First-principles data

We ran HSE06@PBE on the (100) surface of tetragonal LaOCl (P4/nmm) (8.3 Å film) and found that its theoretical band gap is 6.13 eV.

When a (0 0 1) slab of Ag (film 4.1 angstroms in thickness) is calculated with SCC-DFTB (tight binding), the density of states within about 0.2 eV of the Fermi level is 0.436 states/eV per atom.

We ran PBE+D3(BJ) on the (100) surface of CuInSe2 (Pmn21) (8.3 Å film) (remark: doubtful: it includes the strain energy of another functional's geometry) and found that its surface energy is 0.49 J/m².

When a (0 1 0) slab of Pt1 Si2 Ti1 (P2₁/m) (film 7.4 angstroms in thickness) is calculated with PBEsol, the mean distance to the nearest neighbour is 2.455 Å, the distance between the film's outermost nuclei is 5.921 Å and the shortest distance between two atoms is 2.384 Å.